Computed values

- SrBe2PAs (I4mm, tetragonal): PET-OMAD-S (machine-learned potential) bulk modulus 73 GPa
- Ba3Cu2Cd2As4 (P-3m1, trigonal): HSE06 bulk modulus 51 GPa